Computed values

1. fluorine-on-oxygen substitutional defect in InGaZnO4 (amorphous), at an O site originally bonded to Ga at 1.83 Å, In at 2.11 Å, In at 2.18 Å, In at 2.27 Å: HSE06 (remark: a learned potential made the glass; not checked against measurements; one site in one model) Fermi level, counted upwards from the conduction band minimum, at which the ion takes two electrons and parts into a neutral O vacancy and a distant ion (charge +1) 0.43 eV